First-principles data

tetragonal lanthanum europium iron carbide (LaEu$_3$Fe$_4$C$_4$) [I4mm, #107]
functional: HISS
N(E) within ~0.4 eV of E$_F$: 0.277 states/eV per atom
electron spin polarization in an energy window around E$_F$: -10.28 %
largest atomic spin magnetic moment: 7.004 μB

tetragonal Ge$_{13}$C [I$\bar{4}$m2, #119]
functional: vdW-DF2
N(E) within ~0.4 eV of E$_F$: 0.147 states/eV per atom

cubic scandium silicide (Sc$_4$Si$_3$) [I$\bar{4}$3d, #220]
functional: SG4
N(E) within ~0.4 eV of E$_F$: 0.514 states/eV per atom

orthorhombic Mg$_3$Hf$_3$NiPd$_5$ intermetallic [Cmm2, #35]
functional: r²SCAN
N(E) within ~0.4 eV of E$_F$: 0.532 states/eV per atom

monoclinic Sc$_3$RuPt$_2$ intermetallic [C2/m, #12]
functional: BEEF-vdW
remark: doubtful: the cells may differ in a second way, such as a distortion that only some of them made, so their differences needn't come from the stated change
N(E) within ~0.4 eV of E$_F$: 0.555 states/eV per atom

tetragonal Zr$_2$Co intermetallic [I4/mcm, #140]
functional: GGA-PBEsol
N(E) within ~0.4 eV of E$_F$: 1.185 states/eV per atom
largest normal-mode wavenumber at the simulation cell's Brillouin-zone center: 206.2 cm-1

tetragonal Ba$_{10}$LaEu intermetallic [I4/mmm, #139]
functional: HSE
N(E) within ~0.4 eV of E$_F$: 1.186 states/eV per atom
electron spin polarization in an energy window around E$_F$: -2.87 %
largest atomic spin magnetic moment: 7.197 μB

moncheite (platinum ditelluride)
functional: HSE12
N(E) within ~0.4 eV of E$_F$: 0.283 states/eV per atom

orthorhombic CaMn$_2$NAs [Cmcm, #63]
functional: DFT-LDA
remark: not the ground state
N(E) within ~0.4 eV of E$_F$: 0.641 states/eV per atom
electron spin polarization in an energy window around E$_F$: -24.52 %
largest atomic spin magnetic moment: 1.372 μB

orthorhombic Sr$_2$IrPtCN [F222, #22]
functional: HISS
N(E) within ~0.4 eV of E$_F$: 0.215 states/eV per atom

monoclinic VZn$_2$Ga intermetallic [C2/m, #12]
functional: r2SCAN+SOC
N(E) within ~0.4 eV of E$_F$: 0.324 states/eV per atom

orthorhombic nickel bismuth selenide (NiBiSe) [Pmn2$_1$, #31]
functional: optPBE-vdW
N(E) within ~0.4 eV of E$_F$: 0.578 states/eV per atom

triclinic Ga$_6$N$_2$P$_2$SbAs [P1, #1]
functional: r2SCAN-L
N(E) within ~0.4 eV of E$_F$: 0.051 states/eV per atom

tetragonal vanadium zinc selenide (VZnSe$_2$) [P$\bar{4}$m2, #115], in the VMnSe$_2$ lattice
functional: vdW-DF-C09
N(E) within ~0.4 eV of E$_F$: 0.797 states/eV per atom
largest atomic spin magnetic moment: 1.873 μB

hexagonal gadolinium cobalt boride (GdCo$_3$B$_2$) [P6/mmm, #191]
functional: r²SCAN
N(E) within ~0.4 eV of E$_F$: 0.386 states/eV per atom
electron spin polarization in an energy window around E$_F$: -1.16 %
largest atomic spin magnetic moment: 7.005 μB

triclinic yttrium zirconium oxide (YZr$_4$O$_9$) [P1, #1], pressurized to 2.5 GPa
functional: HSE
N(E) within ~0.4 eV of E$_F$: 0.180 states/eV per atom